| Crystal | Space group | Case | Functional | Total energy per atom referenced to zero strain [meV per atom] | Uniaxial stress (+ tensile, − compressive) [GPa] |
|---|---|---|---|---|---|
| bismuth disulfide | C2/m | +1.6% strain along [100], no Poisson relaxation | DFT (PBEsol) | 1.858 | 1.675 |